Calculated properties

## AgGaSiSe4 in I-4, at T = 300 K
r2SCAN+rVV10 results
lattice component of thermal conductivity (κ_l): 2.2 W/(m K)
lattice thermal conductivity κ_pure of isotopically pure material: 2.3 W/(m K)
κ_ph with boundary scattering for 100 nm grains: 1.3 W/(m K)
phonon thermal diffusivity: 1.4 mm²/s
heat capacity at constant volume (C_v): 1.58 MJ/(m³ K)
heat-capacity-weighted mean anharmonic linewidth relative to frequency (%): 1.9

## BaNd2NiO5 in Immm, at T = 300 K
r2SCAN+U results
phonon thermal conductivity along the a axis: 3.0 W/(m K)
lattice thermal conductivity κ_l in the b direction: 1.9 W/(m K)
lattice thermal conductivity κ_l in the c direction: 1.4 W/(m K)

## olivine-type NaSmGeO4, at T = 300 K
r2SCAN results
lattice component of thermal conductivity (κ_l): 3.5 W/(m K)
lattice thermal conductivity κ_pure of isotopically pure material: 3.6 W/(m K)
κ_ph with boundary scattering for 100 nm grains: 2.5 W/(m K)
phonon thermal diffusivity: 1.6 mm²/s
heat capacity at constant volume (C_v): 2.24 MJ/(m³ K)
heat-capacity-weighted mean anharmonic linewidth relative to frequency (%): 2.4

## CsBiNb2O7 in Pmc21, at 300 K
r2SCAN results
lattice component of thermal conductivity (κ_l): 1.9 W/(m K)
lattice thermal conductivity κ_pure of isotopically pure material: 1.9 W/(m K)
κ_ph with boundary scattering for 100 nm grains: 1.5 W/(m K)
phonon thermal diffusivity: 0.88 mm²/s
heat capacity at constant volume (C_v): 2.12 MJ/(m³ K)
heat-capacity-weighted mean anharmonic linewidth relative to frequency (%): 4.2

## CuSb3(PO4)6 in R3, at T = 300 K
r2SCAN results
lattice component of thermal conductivity (κ_l): 1.8 W/(m K)
lattice thermal conductivity κ_pure of isotopically pure material: 1.8 W/(m K)
κ_ph with boundary scattering for 100 nm grains: 1.6 W/(m K)
phonon thermal diffusivity: 0.88 mm²/s
heat capacity at constant volume (C_v): 2.07 MJ/(m³ K)
heat-capacity-weighted mean anharmonic linewidth relative to frequency (%): 2.3

## Li2AlO(BO3) in P21/c, at T = 600 K
r2SCAN results
lattice component of thermal conductivity (κ_l): 3.9 W/(m K)
lattice thermal conductivity κ_pure of isotopically pure material: 3.9 W/(m K)
κ_ph with boundary scattering for 100 nm grains: 3.2 W/(m K)
phonon thermal diffusivity: 1.1 mm²/s
heat capacity at constant volume (C_v): 3.49 MJ/(m³ K)
heat-capacity-weighted mean anharmonic linewidth relative to frequency (%): 4.8

## AgCu2SbS4 in I-42m, at T = 300 K
r2SCAN results
phonon thermal conductivity along the a axis: 1.7 W/(m K)
lattice thermal conductivity κ_l in the b direction: 1.7 W/(m K)
lattice thermal conductivity κ_l in the c direction: 1.3 W/(m K)

## SrPdO3 in Cmcm, at T = 300 K
r2SCAN results
lattice component of thermal conductivity (κ_l): 25 W/(m K)
lattice thermal conductivity κ_pure of isotopically pure material: 26 W/(m K)
κ_ph with boundary scattering for 100 nm grains: 15 W/(m K)
phonon thermal diffusivity: 9.4 mm²/s
heat capacity at constant volume (C_v): 2.65 MJ/(m³ K)
heat-capacity-weighted mean anharmonic linewidth relative to frequency (%): 0.64

## CoCrSe2 in Pmm2, at T = 600 K
r2SCAN+rVV10 results
remark: metallic, and in good metals electrons carry most of the heat; the lattice part leaves out scattering by electrons, so may be too high
lattice component of thermal conductivity (κ_l): 4.1 W/(m K)
lattice thermal conductivity κ_pure of isotopically pure material: 4.2 W/(m K)
κ_ph with boundary scattering for 100 nm grains: 2.8 W/(m K)
phonon thermal diffusivity: 2.1 mm²/s
heat capacity at constant volume (C_v): 1.97 MJ/(m³ K)
heat-capacity-weighted mean anharmonic linewidth relative to frequency (%): 2.7

## AgIn5Se4S4 in P-42m, at T = 300 K
r2SCAN+rVV10 results
phonon thermal conductivity along the a axis: 2.2 W/(m K)
lattice thermal conductivity κ_l in the b direction: 2.2 W/(m K)
lattice thermal conductivity κ_l in the c direction: 0.93 W/(m K)

## magnesium selenide in P63/m, at T = 300 K
r2SCAN+rVV10 results
lattice component of thermal conductivity (κ_l): 4.1 W/(m K)
lattice thermal conductivity κ_pure of isotopically pure material: 4.2 W/(m K)
κ_ph with boundary scattering for 100 nm grains: 2.5 W/(m K)
phonon thermal diffusivity: 3.4 mm²/s
heat capacity at constant volume (C_v): 1.21 MJ/(m³ K)
heat-capacity-weighted mean anharmonic linewidth relative to frequency (%): 1.3

## Cu2BeSiS4 in I-42m, at T = 300 K
r2SCAN results
phonon thermal conductivity along the a axis: 10 W/(m K)
lattice thermal conductivity κ_l in the b direction: 10 W/(m K)
lattice thermal conductivity κ_l in the c direction: 9.2 W/(m K)

## YAlIrO6 in P-31c, at T = 300 K
r2SCAN results
lattice component of thermal conductivity (κ_l): 8.8 W/(m K)
lattice thermal conductivity κ_pure of isotopically pure material: 8.8 W/(m K)
κ_ph with boundary scattering for 100 nm grains: 5.6 W/(m K)
phonon thermal diffusivity: 3.4 mm²/s
heat capacity at constant volume (C_v): 2.56 MJ/(m³ K)
heat-capacity-weighted mean anharmonic linewidth relative to frequency (%): 1.2

## AgCuHgSiSe4 in I-4, at 300 K
r2SCAN results
phonon thermal conductivity along the a axis: 0.67 W/(m K)
lattice thermal conductivity κ_l in the b direction: 0.67 W/(m K)
lattice thermal conductivity κ_l in the c direction: 0.56 W/(m K)

## CuCoFeF6 in P42nm, at 300 K
r2SCAN+U results
lattice component of thermal conductivity (κ_l): 3.0 W/(m K)
lattice thermal conductivity κ_pure of isotopically pure material: 3.0 W/(m K)
κ_ph with boundary scattering for 100 nm grains: 2.7 W/(m K)
phonon thermal diffusivity: 0.96 mm²/s
heat capacity at constant volume (C_v): 3.09 MJ/(m³ K)
heat-capacity-weighted mean anharmonic linewidth relative to frequency (%): 5.5

## BaAl4Sb2O12 in I4/m, at T = 300 K
r2SCAN results
phonon thermal conductivity along the a axis: 7.7 W/(m K)
lattice thermal conductivity κ_l in the b direction: 7.7 W/(m K)
lattice thermal conductivity κ_l in the c direction: 9.5 W/(m K)

## P2S7 in P-1, at T = 300 K
r2SCAN+rVV10 results
phonon thermal conductivity along the a axis: 1.1 W/(m K)
lattice thermal conductivity κ_l in the b direction: 1.2 W/(m K)
lattice thermal conductivity κ_l in the c direction: 1.4 W/(m K)

## Ag2Zn2TeO6 in C2/m, at 300 K
r2SCAN results
lattice component of thermal conductivity (κ_l): 5.5 W/(m K)
lattice thermal conductivity κ_pure of isotopically pure material: 5.6 W/(m K)
κ_ph with boundary scattering for 100 nm grains: 3.6 W/(m K)
phonon thermal diffusivity: 2.3 mm²/s
heat capacity at constant volume (C_v): 2.37 MJ/(m³ K)
heat-capacity-weighted mean anharmonic linewidth relative to frequency (%): 4.2

## Rb2TiTeO6 in R3, at T = 300 K
r2SCAN results
lattice component of thermal conductivity (κ_l): 3.1 W/(m K)
lattice thermal conductivity κ_pure of isotopically pure material: 3.1 W/(m K)
κ_ph with boundary scattering for 100 nm grains: 2.3 W/(m K)
phonon thermal diffusivity: 1.5 mm²/s
heat capacity at constant volume (C_v): 2.02 MJ/(m³ K)
heat-capacity-weighted mean anharmonic linewidth relative to frequency (%): 2.3

## ordered AgInTe1.5S0.5 in C2, at T = 300 K
r2SCAN+rVV10 results
lattice component of thermal conductivity (κ_l): 0.83 W/(m K)
lattice thermal conductivity κ_pure of isotopically pure material: 0.84 W/(m K)
κ_ph with boundary scattering for 100 nm grains: 0.59 W/(m K)
phonon thermal diffusivity: 0.64 mm²/s
heat capacity at constant volume (C_v): 1.30 MJ/(m³ K)
heat-capacity-weighted mean anharmonic linewidth relative to frequency (%): 5.7

## CsDyCdSe3 in Cmcm, at T = 300 K
r2SCAN+rVV10 results
lattice component of thermal conductivity (κ_l): 1.4 W/(m K)
lattice thermal conductivity κ_pure of isotopically pure material: 1.4 W/(m K)
κ_ph with boundary scattering for 100 nm grains: 1.1 W/(m K)
phonon thermal diffusivity: 1.0 mm²/s
heat capacity at constant volume (C_v): 1.30 MJ/(m³ K)
heat-capacity-weighted mean anharmonic linewidth relative to frequency (%): 1.9

## W3MoSe4S4 in P-6m2, at 300 K
r2SCAN+rVV10 results
phonon thermal conductivity along the a axis: 97 W/(m K)
lattice thermal conductivity κ_l in the b direction: 97 W/(m K)
lattice thermal conductivity κ_l in the c direction: 1.1 W/(m K)

## ordered In0.75Ga0.25N in Cm, at T = 600 K
r2SCAN results
lattice component of thermal conductivity (κ_l): 24 W/(m K)
lattice thermal conductivity κ_pure of isotopically pure material: 24 W/(m K)
κ_ph with boundary scattering for 100 nm grains: 12 W/(m K)
phonon thermal diffusivity: 9.0 mm²/s
heat capacity at constant volume (C_v): 2.65 MJ/(m³ K)
heat-capacity-weighted mean anharmonic linewidth relative to frequency (%): 0.83

## Ba3Sc2WO9 in P-3m1, at T = 300 K
r2SCAN results
phonon thermal conductivity along the a axis: 5.1 W/(m K)
lattice thermal conductivity κ_l in the b direction: 5.1 W/(m K)
lattice thermal conductivity κ_l in the c direction: 5.3 W/(m K)

## Y3ONSe2 in C2/m, at T = 300 K
r2SCAN results
lattice component of thermal conductivity (κ_l): 4.7 W/(m K)
lattice thermal conductivity κ_pure of isotopically pure material: 4.8 W/(m K)
κ_ph with boundary scattering for 100 nm grains: 3.3 W/(m K)
phonon thermal diffusivity: 2.7 mm²/s
heat capacity at constant volume (C_v): 1.75 MJ/(m³ K)
heat-capacity-weighted mean anharmonic linewidth relative to frequency (%): 1.3

## HfSnO4 in I-4m2, at 600 K
r2SCAN results
lattice component of thermal conductivity (κ_l): 9.4 W/(m K)
lattice thermal conductivity κ_pure of isotopically pure material: 9.4 W/(m K)
κ_ph with boundary scattering for 100 nm grains: 7.1 W/(m K)
phonon thermal diffusivity: 3.4 mm²/s
heat capacity at constant volume (C_v): 2.75 MJ/(m³ K)
heat-capacity-weighted mean anharmonic linewidth relative to frequency (%): 2.6

## sodium iodate in Pnma, at T = 300 K
r2SCAN results
lattice component of thermal conductivity (κ_l): 1.6 W/(m K)
lattice thermal conductivity κ_pure of isotopically pure material: 1.6 W/(m K)
κ_ph with boundary scattering for 100 nm grains: 1.4 W/(m K)
phonon thermal diffusivity: 0.71 mm²/s
heat capacity at constant volume (C_v): 2.24 MJ/(m³ K)
heat-capacity-weighted mean anharmonic linewidth relative to frequency (%): 3.9

## BaNd2CuO5 in P4/mbm, at 600 K
r2SCAN results
lattice component of thermal conductivity (κ_l): 2.1 W/(m K)
lattice thermal conductivity κ_pure of isotopically pure material: 2.1 W/(m K)
κ_ph with boundary scattering for 100 nm grains: 1.9 W/(m K)
phonon thermal diffusivity: 0.77 mm²/s
heat capacity at constant volume (C_v): 2.71 MJ/(m³ K)
heat-capacity-weighted mean anharmonic linewidth relative to frequency (%): 5.9

## 1T-hafnium(IV) telluride, at T = 600 K
r2SCAN+rVV10 results
phonon thermal conductivity along the a axis: 3.6 W/(m K)
lattice thermal conductivity κ_l in the b direction: 3.6 W/(m K)
lattice thermal conductivity κ_l in the c direction: 0.64 W/(m K)

## PrYbSe3 in Cmcm, at T = 300 K
r2SCAN+rVV10 results
lattice component of thermal conductivity (κ_l): 2.2 W/(m K)
lattice thermal conductivity κ_pure of isotopically pure material: 2.2 W/(m K)
κ_ph with boundary scattering for 100 nm grains: 1.7 W/(m K)
phonon thermal diffusivity: 1.4 mm²/s
heat capacity at constant volume (C_v): 1.52 MJ/(m³ K)
heat-capacity-weighted mean anharmonic linewidth relative to frequency (%): 1.4

## ZnCoSi2O6 in C2/c, at 600 K
r2SCAN+U results
lattice component of thermal conductivity (κ_l): 3.3 W/(m K)
lattice thermal conductivity κ_pure of isotopically pure material: 3.3 W/(m K)
κ_ph with boundary scattering for 100 nm grains: 2.8 W/(m K)
phonon thermal diffusivity: 1.0 mm²/s
heat capacity at constant volume (C_v): 3.30 MJ/(m³ K)
heat-capacity-weighted mean anharmonic linewidth relative to frequency (%): 4.4

## zinc molybdenum oxide in P2/c, at T = 600 K
r2SCAN results
lattice component of thermal conductivity (κ_l): 2.2 W/(m K)
lattice thermal conductivity κ_pure of isotopically pure material: 2.2 W/(m K)
κ_ph with boundary scattering for 100 nm grains: 2.0 W/(m K)
phonon thermal diffusivity: 0.62 mm²/s
heat capacity at constant volume (C_v): 3.49 MJ/(m³ K)
heat-capacity-weighted mean anharmonic linewidth relative to frequency (%): 6.9